Simulation summary

[DFT-PBEsol] W₃AgO₈ in C2/m, monoclinic, keeping the Cr₃AgO₈ lattice: mean distance to the nearest neighbour = 1.876 Å, mean distance from the W site to its first shell of neighbours = 1.861 Å
[DFT (r2SCAN)] Y₄NO₃ in Pm3̄m, cubic: energy of formation = -2.81 eV per atom